First-principles data

Fe2Si2O7 [C2/m] was studied in r²SCAN+U, where its mean voltage with Li down to 1.5 V equals 2.19 V, its capacity for Li down to 1.5 V equals 575 mAh/g, its change of volume with Li down to 1.5 V equals 39 % and its share of the capacity that fully reducing Fe could supply equals 100 %.
Within r²SCAN+rVV10, CaBiO$_5$P [P$\bar{1}$, No. 2] is found to have a mean voltage with Li down to 1.5 V of 2.31 V, a capacity for Li down to 1.5 V of 223 mAh/g, a change of volume with Li down to 1.5 V of 27 % and a share of the capacity that fully reducing Bi could supply of 100 %.
Within r²SCAN+U, MnF$_4$ [Cmce, No. 64] is found to have a mean voltage with Li down to 1.5 V of 3.32 V, a capacity for Li down to 1.5 V of 819 mAh/g and a change of volume with Li down to 1.5 V of 34 %.
Cr$_2$AlMg$_2$F$_{15}$ [P1, No. 1] was studied in r²SCAN+U, where its mean voltage with Li down to 1.5 V equals 3.05 V, its capacity for Li down to 1.5 V equals 462 mAh/g and its change of volume with Li down to 1.5 V equals 3 %.
Fe$_2$P$_2$O$_7$Cl$_2$ [C2, No. 5] was studied in r2SCAN, where its mean voltage with Li down to 1.5 V equals 2.71 V, its capacity for Li down to 1.5 V equals 545 mAh/g, its change of volume with Li down to 1.5 V equals -1 % and its share of the capacity that fully reducing Fe could supply equals 83 %.
Sn2PO4 [P-3] was studied in r²SCAN+rVV10, where its mean voltage with Li down to 1.5 V equals 2.59 V, its capacity for Li down to 1.5 V equals 242 mAh/g, its change of volume with Li down to 1.5 V equals 1 % and its share of the capacity that fully reducing Sn could supply equals 100 %.
Sn$_2$PO$_4$Cl [Cmcm, No. 63] was studied in r²SCAN+rVV10, where its mean voltage with Li down to 1.5 V equals 2.52 V, its capacity for Li down to 1.5 V equals 291 mAh/g, its change of volume with Li down to 1.5 V equals 28 % and its share of the capacity that fully reducing Sn could supply equals 100 %.
Within r²SCAN+U, MnLiF$_4$ [C2/m, No. 12] is found to have a mean voltage with Li down to 1.5 V of 2.59 V, a capacity for Li down to 1.5 V of 583 mAh/g and a change of volume with Li down to 1.5 V of 21 %.